Simulation summary

Ag₂O₆SnW in R3, no. 146 / r²SCAN / effective mass of electrons: 0.58 m0
Mo₂S₂SeTe in P3m1, no. 156, (0001) in-plane biaxial strain of -3% / r²SCAN+rVV10 / effective mass of electrons: 0.51 m0
C₅Si₄Sn in P3m1, no. 156 / GFN1-xTB (tight binding) / effective mass of electrons: 0.67 m0
C₄Cl₆Ge₂O₄Ru in P2₁/c, no. 14, P = 1 GPa / optB88-vdW (remark: doubtful) / effective mass of electrons: 4.06 m0